GaSnAgF6 (P3), +1.5% biaxial strain in the (0001) plane; rev-vdW-DF2; energy relative to the unstrained structure: 1.342 meV/atom; half-trace of the in-plane stress tensor (compression negative): 1.360 GPa
In2SnSe4 (R-3m); DFT (LDA); ΔEf: -0.51 eV atom⁻¹
calcium astatide (P-3m1), +2% biaxial strain in the (0001) plane; LDA (VWN); electron effective mass m*: 0.20 m0
BiPb4SbBr2 (P2/m); DFT (r2SCAN); mean distance between the bismuth site and the 6 closest atoms: 3.181 Å
AlYC (Cmcm); r²SCAN+SOC (remark: doubtful: it includes the strain energy of another functional's geometry); ΔEf: -0.56 eV atom⁻¹
Pd2Ge3 (P63/mmc); DFT-PBEsol; bulk modulus K: 121 GPa
InCu6V (P4/mmm), on the lattice of VPd6In; DFT (LDA); net magnetization: 0.27 μ_B/atom
CoTa2Si2 (P4/mbm); PET-OMat-S (machine-learned potential); mean atomic volume: 14.2 Å³/atom